Simulation summary

Compound; System; Functional; Remark; Result
aqueous cleavage of the Si-Si bond of SiF-Si at a corner of a ten-atom cage cut from silicon and capped with H, as on a (111) face (a cluster model of silicon) by HF with H3O⁺; microsolvated by 3 additional H2O, c(preassociated etchant) = 1 mol/L, associative path; PBE0-D3(BJ)/SMD//B3LYP-D4; this method missed its lab check; "Gibbs energy of the reactant complex relative to the separated reactants (25 °C) 27.6 kJ/mol; Gibbs energy of the first transition state relative to the separated reactants (Si-F forms and H transfer, 25 °C) 85.2 kJ/mol; Gibbs energy of the intermediate relative to the separated reactants (adduct, 25 °C) 82.0 kJ/mol; Gibbs energy of the second transition state relative to the separated reactants (Si-Si breaks and H transfer, 25 °C) 131.1 kJ/mol; Gibbs energy of the product complex relative to the separated reactants (25 °C) -33.3 kJ/mol"
hydrolysis of the Ge–O bond of Ge(OH)3-OSiH3 (a cluster model of SiGe oxide) in aqueous solution; model with 4 extra explicit waters, reacting associatively in pure water; PBE0-D3(BJ)/SMD//B3LYP-D4; this method missed its lab check; "Gibbs energy of the reactant complex relative to the separated reactants (25 °C) 12.6 kJ/mol; Gibbs energy of the first intermediate relative to the separated reactants (adduct, 25 °C) 34.5 kJ/mol; Gibbs energy of the second intermediate relative to the separated reactants (adduct, 25 °C) 49.0 kJ/mol; Gibbs energy of the third intermediate relative to the separated reactants (adduct, 25 °C) 47.3 kJ/mol; Gibbs energy of the product complex relative to the separated reactants (25 °C) 20.3 kJ/mol"
the aqueous cleavage of the Ge-H bond of Ge(GeH3)3-H (a cluster model of germanium) by F⁻ with NH4⁺; 3 further explicit waters, etchant at 1 mol/L, its parts already together, direct path with no adduct; ωB97M-V/C-PCM//B3LYP-D4; this method missed its lab check; "Gibbs energy of the reactant complex relative to the separated reactants (25 °C) 50.3 kJ/mol; Gibbs energy of the transition state relative to the separated reactants (Ge-F forms, Ge-H breaks and H transfer, 25 °C) 158.8 kJ/mol; Gibbs energy of the product complex relative to the separated reactants (25 °C) 65.6 kJ/mol"
aqueous Ge-Si scission with HF as the etching species (Ge(SiH3)(OH)2-SiH3 cluster for SiGe); 4 extra explicit H2O, [etchant] = 1 M, direct route, no adduct; ωB97M-V/C-PCM//B3LYP-D4; this method missed its lab check; "Gibbs energy of the reactant complex relative to the separated reactants (25 °C) 19.4 kJ/mol; Gibbs energy of the first transition state relative to the separated reactants (Ge-F forms and Ge-Si breaks, 25 °C) 155.0 kJ/mol; Gibbs energy of the intermediate relative to the separated reactants (with the bond broken and a new group on the center, 25 °C) 153.4 kJ/mol; Gibbs energy of the second transition state relative to the separated reactants (2 H transfers, 25 °C) 151.5 kJ/mol; Gibbs energy of the product complex relative to the separated reactants (25 °C) -22.3 kJ/mol"